First-principles data

At the ωB97X-D3(BJ) level, gaseous Pd(acac)2⁻ (doublet, anion of: bis(acetylacetonato)palladium) shows a Hirshfeld charge on the Pd atom of 0.48 e, a Hirshfeld charge on each acetylacetonato ligand of -0.74 e, a Hirshfeld spin population on the Pd atom of 0.82 and a Hirshfeld spin population on each acetylacetonato ligand of 0.09.
At the ωB97X-D3(BJ) level, gaseous Pd(PF3)3⁺ (doublet, cation of: tris(trifluorophosphine)palladium) shows a Hirshfeld charge on the Pd atom of 0.43 e, a Hirshfeld charge on each trifluorophosphine ligand of 0.19 e, a Hirshfeld spin population on the Pd atom of 0.64, a lowest Hirshfeld spin population on one trifluorophosphine ligand of 0.11 and a highest Hirshfeld spin population on one trifluorophosphine ligand of 0.15.
According to ωB97X-D3(BJ), gaseous Pd(PF3)2 (name: bis(trifluorophosphine)palladium) has a Hirshfeld charge on the Pd atom of 0.18 e and a Hirshfeld charge on each trifluorophosphine ligand of -0.09 e.
At the ωB97X-D3(BJ) level, gaseous Pd(PF3)3 (name: tris(trifluorophosphine)palladium) shows a Hirshfeld charge on the Pd atom of 0.25 e and a Hirshfeld charge on each trifluorophosphine ligand of -0.08 e.
According to ωB97X-D3(BJ), gaseous PdCp (name: (cyclopentadienyl)palladium) (remark: a structure keeps a stray imaginary mode) has a Hirshfeld charge on the Pd atom of 0.45 e, a Hirshfeld charge on the cyclopentadienyl ligand of -0.45 e, a Hirshfeld spin population on the Pd atom of 0.63 and a Hirshfeld spin population on the cyclopentadienyl ligand of 0.37.
At the ωB97X-D3(BJ) level, gaseous PdOBr⁻ (triplet, anion of: bromooxopalladium) shows a Hirshfeld charge on the Pd atom of 0.20 e, a Hirshfeld charge on the O atom of -0.53 e, a Hirshfeld charge on the Br atom of -0.66 e, a Hirshfeld spin population on the Pd atom of 0.91, a Hirshfeld spin population on the O atom of 1.01 and a Hirshfeld spin population on the Br atom of 0.08.
At the ωB97X-D3(BJ) level, gaseous Pd(allyl) (name: (allyl)palladium) shows a Hirshfeld charge on the Pd atom of 0.35 e, a Hirshfeld charge on the allyl ligand of -0.35 e, a Hirshfeld spin population on the Pd atom of 0.47 and a Hirshfeld spin population on the allyl ligand of 0.53.